Formula	Space group	Case	Method	Remark	Formation enthalpy [eV]
ZnNiCoGe	F-43m, #216	V(Zn)^{0}, 32-atom cell, from the pure elements	DFT (PBEsol)	-	0.7
Mn3Nb2Ta	P4/mmm, #123	H(i)^{0}, 24-atom cell, from the pure elements	r2SCAN meta-GGA	-	0.2
Y5CN4	R-3m, #166	V(Y)^{0} (site 2 of 3), 30-atom cell, from the pure elements	r2SCAN meta-GGA	-	8.4
Ir2RhGa6	P-3m1	neutral Ga-on-Rh antisite, 36-atom cell, from the pure elements	OFR2	doubtful: it includes the strain energy of another functional's geometry	1.3
ZnTlCl3	C2/m, #12	V(Tl)^{0}, 30-atom cell, from the pure elements	HSE06 hybrid DFT	doubtful: it includes the strain energy of another functional's geometry	3.1
Pd2ZrSr	P4/mmm, #123	V(Sr)^{0}, 32-atom cell, from the pure elements	r2SCAN meta-GGA	-	0.9
Y4CNSe2	P2/m, #10	Y(i)^{0}, 32-atom cell, from the pure elements	HSE06 hybrid DFT	doubtful: it includes the strain energy of another functional's geometry	6.2
Ti2CaSrN4	P4mm, #99	V(Ti)^{0} (site 1 of 2), 32-atom cell, from the pure elements	DFT-LDA	doubtful: it includes the strain energy of another functional's geometry	11.5
Ga2Mg4N	I41/amd, #141	N(i)^{0}, 28-atom cell, from the pure elements	SevenNet-l3i5 (machine-learned potential)	-	-0.8
Pt4CuAl7	R3m	neutral Pt vacancy (site 3 of 4), 48-atom cell, from the pure elements	HSE06 hybrid DFT	doubtful: it includes the strain energy of another functional's geometry	3.4
Sc6Ge2PTe3	C2/m, #12	V(Te)^{0} (site 1 of 2), 36-atom cell, from the pure elements	PET-MAD-S 1.6 (machine-learned potential)	-	3.7
La2Pd3InSi4	P-4m2	neutral In-on-Si antisite (site 2 of 3), 30-atom cell, from the pure elements	rMS-RPBEl	doubtful: it includes the strain energy of another functional's geometry	0.8